Calculated properties

Within N12, Ga3Mg [No. 221] (remark: doubtful) is found to have a density of states within about 0.4 eV of the Fermi level of 0.411 states/eV per atom. BiCaBa [No. 129] was studied in PBEsol, where its density of states within about 0.4 eV of the Fermi level equals 1.183 states/eV per atom, its shear modulus (Hill average) equals 8.74 GPa, its Young's modulus (Hill average) equals 23.70 GPa, its elastic constant C11 equals 42.20 GPa, its elastic constant C12 equals 18.96 GPa and its elastic constant C13 equals 18.43 GPa. V_Hf[0] in Pd2PtHf [No. 63] (32 atoms per supercell) was studied in PBEsol (remark: doubtful: the average over energy may be far from the value at the Fermi level itself, and can even change the other way), where its density of states within about 0.4 eV of the Fermi level equals 0.523 states/eV per atom. Al substituting for Si in CeMo2CSi2 [P4/mmm] (1 in 8) was studied in r²SCAN, where its density of states within about 0.4 eV of the Fermi level equals 1.174 states/eV per atom. Ag_Pt in Al4Ni2PtRu [No. 123] (1 out of 4) was studied in r2SCAN-L, where its density of states within about 0.4 eV of the Fermi level equals 0.403 states/eV per atom. Within r2SCAN+SOC, Bi_Sn (9-fold site) in Sn5NiY3 [No. 157] (1 out of 15) is found to have a density of states within about 0.4 eV of the Fermi level of 0.562 states/eV per atom. Zn_Ga (site 2 of 3) in Ga4Ni3RuY2 [No. 115] (1 out of 16) was studied in r²SCAN, where its density of states within about 0.4 eV of the Fermi level equals 0.552 states/eV per atom. Au_Ru (site 4 of 4) in Ru7Ba2O18 [No. 2] (1 out of 7) was studied in r2SCAN+D3(BJ)-ATM (remark: doubtful), where its density of states within about 0.4 eV of the Fermi level equals 0.309 states/eV per atom and its largest spin moment on one atom equals 1.420 μB. Within PBEsol, a neutral Ti-on-Mo antisite in Ti5MoCu2 [I4/mmm] (32-atom cell) is found to have a density of states within about 0.4 eV of the Fermi level of 1.324 states/eV per atom. Within HSE06, Al_In in In2Ag9Sr3 [No. 12] (1 out of 4) is found to have a density of states within about 0.4 eV of the Fermi level of 0.371 states/eV per atom. Within rSCAN, ordered ZrPtTe0.5SSe2.5 [No. 6] is found to have a density of states within about 0.4 eV of the Fermi level of 0.126 states/eV per atom. Within vdW-DF2, Zn_Sn in SnIrRuTi [No. 119] (1 out of 8) is found to have a density of states within about 0.4 eV of the Fermi level of 0.399 states/eV per atom. Within PBEsol, a neutral C interstitial in MgPt2Ga [P63/mmc] (32-atom cell) is found to have a density of states within about 0.4 eV of the Fermi level of 0.340 states/eV per atom. A neutral Se vacancy (next to 4 Sr and 2 Y) in Sr4YSe5 [I4/m] (30-atom cell) was studied in HSE06, where its density of states within about 0.4 eV of the Fermi level equals 0.283 states/eV per atom. Al4Au8Y [No. 2] was studied in PBEsol, where its density of states within about 0.4 eV of the Fermi level equals 0.341 states/eV per atom. Pt2NbZr5 [No. 115] was studied in r2SCAN-L, where its density of states within about 0.4 eV of the Fermi level equals 1.000 states/eV per atom. IrV3Zr2 [No. 194] was studied in MS-B86bl, where its density of states within about 0.4 eV of the Fermi level equals 1.004 states/eV per atom. Within optB88-vdW, InSc2YC [No. 123] is found to have a density of states within about 0.4 eV of the Fermi level of 0.367 states/eV per atom. Ge_Co[0] (9-fold site) in dicobalt germanide [No. 129] (24 atoms per supercell) was studied in r²SCAN, where its density of states within about 0.4 eV of the Fermi level equals 0.772 states/eV per atom, its spin polarisation near the Fermi level equals -48.55 %, its net spin moment of the cell equals 14.29 μB and its largest spin moment on one atom equals 1.426 μB. Within r2SCAN+SOC, O_N (next to 3 Nb and 3 Ti) in Nb2Ti2CN3 [No. 12] (16.7% O substitution) is found to have a density of states within about 0.4 eV of the Fermi level of 0.346 states/eV per atom. Sb substituting for Si in Pt3Si [Pnma] (1 in 8) was studied in PBEsol, where its density of states within about 0.4 eV of the Fermi level equals 0.303 states/eV per atom. Within HSE06, V_Pd[0] in PdIr2Si2 [No. 127] (40 atoms per supercell) is found to have a density of states within about 0.4 eV of the Fermi level of 0.247 states/eV per atom. Within HSE06, V_Ge[0] (site 1 of 3) in Zn3PtSr2Ge4 [No. 115] (30 atoms per supercell) is found to have a density of states within about 0.4 eV of the Fermi level of 0.281 states/eV per atom. Within HSE06, Ge substituting for Al in Nb4AlC2P [P-6m2] (1 in 4) is found to have a density of states within about 0.4 eV of the Fermi level of 0.311 states/eV per atom. InNi5Ca [No. 12] was studied in r²SCAN, where its density of states within about 0.4 eV of the Fermi level equals 0.870 states/eV per atom, its spin polarisation near the Fermi level equals -37.43 % and its largest spin moment on one atom equals 0.470 μB. Within r2SCAN+SOC, As_Te (site 1 of 2) in InScTe2 [No. 160] (1 out of 14) is found to have a density of states within about 0.4 eV of the Fermi level of 0.125 states/eV per atom. Within HISS, Co2ZrY [No. 123] is found to have a density of states within about 0.4 eV of the Fermi level of 0.431 states/eV per atom, a spin polarisation near the Fermi level of 24.73 % and a largest spin moment on one atom of 1.678 μB. In2AgBa2 [No. 12] was studied in LDA, where its density of states within about 0.4 eV of the Fermi level equals 0.601 states/eV per atom. Sc_Nb (4-fold site) in pentaniobium trisilicide [No. 69] (1 out of 20) was studied in r2SCAN-L, where its density of states within about 0.4 eV of the Fermi level equals 0.374 states/eV per atom. Within PBEsol, a neutral Nb-on-As antisite in TiNbCAs [P-3m1] (32-atom cell) is found to have a density of states within about 0.4 eV of the Fermi level of 0.377 states/eV per atom. Nb_Ta in Ir2TaZrSi2 [No. 11] (1 out of 4) was studied in HISS, where its density of states within about 0.4 eV of the Fermi level equals 0.350 states/eV per atom. Within PBEsol, D019 Co3W (remark: doubtful: the cells may be in different spin or electronic states, so their differences needn't come from the stated change) is found to have a density of states within about 0.4 eV of the Fermi level of 0.826 states/eV per atom.